{"formula": "Cs12Bi3Sb", "sg": "Pm-3m", "xc": "LAK", "volume [Å³ per atom]": 52.9}
{"formula": "Pd3BiSbSe2", "sg": "C2/m", "xc": "RPBE", "volume [Å³ per atom]": 22.8}